DFT results

Within HSE06 on r2SCAN+rVV10 geometries, ZrO$_{2}$ in the monoclinic P21/c phase (+3% biaxial strain relative to the polar phase's (011) plane, lowest-energy orientation for this phase) (remark: not checked against measurements) is found to have an energy of the highest filled state with respect to the polar Pca2_1 film's, with the anions as the alignment reference of -0.09 eV and a lowest unoccupied level relative to that of the polar Pca21 film, aligned at the anions of -0.16 eV.
A Ge atom (bonded to 3 Ge at 2.48 to 2.54 Å; 4.7 Å from the defect's centre; 2.1 Å into the Ge from the interface) at interstitial H (charge -1; 5.0 Å into the Ge from the interface) in a stack of GeO$_{2}$/Ge(001) was studied in r2SCAN ΔSCF on HSE06 geometries (remark: atoms' shifts narrowly missed their lab check; one small model of the interface), where its Ge 2p core-level shift relative to the same atom in the defect-free structure equals -0.82 eV.
An aluminum-for-niobium substitution in Nb1 Si2 (P6$_{2}$22, No. 180) (chemical potentials bounded by the elemental phases or spontaneous vacancy formation, competing compounds not considered) was studied in PBEsol on r2SCAN geometries (remark: not checked against measurements), where its Al impurity formation energy in the Nb-rich limit, referenced to bulk Al equals 3.10 eV and its Al impurity formation energy in the Si-rich limit, referenced to bulk Al equals 1.12 eV.
Within r2SCAN meta-GGA, a pair made of a hafnium-for-silicon substitution and a hafnium-for-silicon substitution in alpha-quartz SiO$_{2}$ (global-minimum configuration found for each charge state) (remark: the supercell may bias an open shell's anisotropy; not checked against measurements) is found to have a lowest principal value of the defect elastic dipole, q = -1, Fermi energy at the valence-band maximum (expansion positive) of 5.4 eV, an intermediate principal component of the defect elastic dipole in charge state -1, Fermi energy at the valence-band maximum, positive for a defect that expands the host of 10.4 eV and an elastic dipole tensor, max. principal value (q = -1, E$_{F}$ at VBM, > 0 for expansion) of 17.3 eV.
Within rev-vdW-DF2, CHCCH adsorbed on the Rh(100) surface is found to have a Bader charge on the adsorbate (net) of -0.39 e, a work-function difference between the surface with and without the adsorbate, one adsorbate per 1.16 nm² of -0.39 eV and a highest harmonic vibrational frequency of the adsorbate of 3117 cm⁻¹.
A pair made of a lutetium-for-hafnium substitution and an oxygen vacancy defect in monoclinic HfO$_{2}$ (O site surrounded by 3 Hf atoms averaging 2.08 Å away, m$_{tot}$(q = 0) = 1 μB, m$_{tot}$(q = -1) = 0 μB) was studied in DD-r2SCAN (remark: the host also self-traps holes; such values missed their lab check), where its emission bandwidth at 0 K for hole capture by a center of charge -1 equals 0.48 eV.
Within optB88-vdW//rev-vdW-DF2, SiH$_{3}$ on Ru(0001) with 11.8 preadsorbed F atoms per nm² (in-plane cell area 1.02 nm²) (remark: the same calculation in rev-vdW-DF2 missed its lab check on clean surfaces; an adsorbed state may be short-lived) is found to have a formation energy relative to SiH$_{4}$(g) and H$_{2}$(g) of -0.83 eV and a coverage-induced change in adsorption energy from the clean surface (positive if weaker) of 1.55 eV.
Ti on Ga's site in zinc-blende GaP (F-43m) (charge -1, spin 1, about Td symmetry, nucleus: Ti with 4 P at 2.45 Å, part of the defect and with the most spin) was studied in HSE06 hybrid DFT, where its net spin within the atom's Voronoi cell equals 1.635 electrons, its atomic s spin population ρ$_{s}$ (PAW sphere) equals 0.014 electrons, its spin-up minus spin-down p occupation in the atom's PAW sphere equals 0.012 electrons and its N$_{d}$↑ − N$_{d}$↓ in the atom's PAW sphere equals 1.370 electrons.
a Si dangling bond with three N back-bonds where P replaces the Si, near the Si$_{3}$N$_{4}$/Al$_{0.25}$Ga$_{0.75}$N interface on the polar faces (5.1 Å deep in a-Si$_{3}$N$_{4}$ on N-face Al$_{0.25}$Ga$_{0.75}$N (000$\bar{1}$), interface 2) was studied in r2SCAN meta-GGA (remark: one site in one model; not checked against measurements), where its passivation reaction energy (negative if exothermic) exchanging atoms with black P and Si (Fermi level at mid-gap of Al0.25Ga0.75N) equals -0.05 eV.
CH2CH2OH adsorbed on Ir(111) precovered with 1.9 (MeCp) per nm² (1.61 nm² cell) was studied in rev-vdW-DF2 (remark: this method missed its lab check on clean surfaces), where its formation energy relative to CH$_{4}$(g), H$_{2}$O(g) and H$_{2}$(g) equals 1.37 eV.
Within HSE06 hybrid DFT, a pair made of a chlorine-for-carbon substitution and a silicon vacancy defect in 4H-SiC (P6$_{3}$mc, No. 186) (global-minimum configuration found for each charge state) (remark: not checked against measurements) is found to have a ΔE^f (q = -1, E$_{F}$ = E$_{v}$, hydrostatic, ΔV/V$_{0}$ = -1.5%) of 163 meV, a ΔE^f (q = -1, E$_{F}$ = E$_{v}$, hydrostatic, ΔV/V$_{0}$ = +1.5%) of -176 meV, a ΔE$_{form}$ (-2% biaxial strain, (001) plane, q = -1, E$_{F}$ at VBM) of 216 meV, a ΔE$_{form}$ (+2% biaxial strain, (001) plane, q = -1, E$_{F}$ at VBM) of -534 meV, a change in defect formation energy at -1% strain under uniaxial stress along [100] for charge state -1, most favorable orientation, Fermi level at the VBM of -27 meV and a change in defect formation energy at +1% strain under uniaxial stress along [100] for charge state -1, most favorable orientation, Fermi level at the VBM of -167 meV.
Within r2SCAN meta-GGA, a pair made of a substitutional phosphorus dopant and a substitutional silicon dopant in Ge (at the measured lattice, charge +1, C3v symmetry, local vibrational mode: the 2nd highest of 3, 2-fold degenerate) is found to have a Δω$_{harm}$ (²⁸Si→³⁰Si at defect Si) of -9.4 cm⁻¹.
Palladium at an interstitial site in cubic Sc$_{2}$O$_{3}$ (Ia$\bar{3}$, No. 206) (μ$_{i}$ = μ$_{i}$(pure element) for every species) was studied in HSE06 hybrid DFT (remark: a lower state may be missing; a hybrid suits this metal reservoir poorly; not checked against measurements), where its formation energy at the VBM for charge state 0 equals 4.52 eV.
Within r2SCAN meta-GGA, ZrO$_{2}$:Be (Pca2₁, 3.12% cation-site substitution, 1.56% of O sites vacant for charge balance) (in-plane cell vectors of the polar phase's (111) plane scaled by -2% biaxial strain, own orientation of lowest energy, one special quasi-random Zr$_{31}$BeO$_{63}$ cell) (remark: not checked against measurements) is found to have a min(a$_{pc}$, b$_{pc}$, c$_{pc}$) of 5.045 Å, a middle pseudocubic lattice parameter of 5.051 Å and a longest pseudocubic lattice parameter of 5.242 Å.
Within PBEsol on r2SCAN geometries, vacancy-mediated chromium diffusion in Al3 Ni2 (P$\bar{3}$m1, No. 164) (Ni-substitutional, in a pair with V_Ni, rich limits at Δμ$_{i}$ = 0 or zero vacancy formation energy, whichever is reached first, without other compounds) (remark: the same calculation in r2SCAN missed its lab check; an upper bound; diffusion in real samples may be far faster) is found to have an activation energy of diffusion with equilibrium vacancies, Ni-rich of 4.06 eV and an activation energy of diffusion with equilibrium vacancies, Al-rich of 2.50 eV.
Within HSE06 hybrid DFT, a Si DB backed by three O atoms near the Si$_{0.75}$Ge$_{0.25}$(110)/SiO$_{2}$ interface, Si$_{0.75}$Ge$_{0.25}$ strained to Si (4.3 Å into the amorphous SiO2 from interface 2, total charge 0, reaction: Si-Cl + H2O → Si-OH + HCl) (remark: one path at one site in one model; an end point may not be fully relaxed; the path dips below its start; not checked against measurements) is found to have an initial-state energy E$_{IS}$ referenced to the isolated neutral passivated dangling bond and H$_{2}$O(g) of 0.06 eV.